Simulation summary

formula	symmetry	system	functional	remark	result
InAlNSb	R3m	-	LDA	-	electronic DOS in a window of about ±0.4 eV centered on the Fermi energy 0.236 states/eV per atom
InAlAsSb	R3m	-	PBEsol	-	electronic DOS in a window of about ±0.4 eV centered on the Fermi energy 0.421 states/eV per atom
α-WSi2	-	neutral W vacancy defect (Vac_{W}), calculated in a cell of 27 atoms	PBE	-	electronic DOS in a window of about ±0.4 eV centered on the Fermi energy 0.174 states/eV per atom
SnSi4C3Ge2	P3m1	-	SCAN	-	electronic DOS in a window of about ±0.4 eV centered on the Fermi energy 0.117 states/eV per atom
NiAs-type CrTe	-	substitutional Br impurity at the Te site (Br_{Te}), with 16.7% bromine	r2SCAN	-	electronic DOS in a window of about ±0.4 eV centered on the Fermi energy 0.389 states/eV per atom; DOS spin polarization near EF 99.06 %; total spin moment ms of the cell 25 Bohr magnetons; highest spin moment of any atom 3.925 Bohr magnetons
Cd2SSe	R-3m	-	PBE+D3	-	electronic DOS in a window of about ±0.4 eV centered on the Fermi energy 0.108 states/eV per atom
SnSi3CGe3	Pmm2	substitutional Bi impurity at the Sn site (Bi_{Sn}), 1 out of 4	r2SCAN	-	electronic DOS in a window of about ±0.4 eV centered on the Fermi energy 0.132 states/eV per atom
In	I4/mmm	Pb substituting for In, 1 in 27	LDA	doubtful	electronic DOS in a window of about ±0.4 eV centered on the Fermi energy 0.433 states/eV per atom